Crystal; Symmetry; Theory; Electron effective mass m* [m0]
MgInVO4; P4122; r2SCAN+U; 0.49